First-principles data

crystal, system, functional, remark, transition level below conduction band (+2/0) [eV], transition level above valence band (+2/0) [eV]
peroxide defect formed by hole self-trapping (charge state +2) in a-InGaZnO4, "on atoms within a few Å of an O site at the top of the valence band, originally bonded to Zn at 1.97 Å, Ga at 1.99 Å, In at 2.13 Å, Zn at 2.16 Å", HSE06, "a learned potential made the glass; not checked against measurements, and a related check on crystals missed; one site in one model", 1.59, 0.99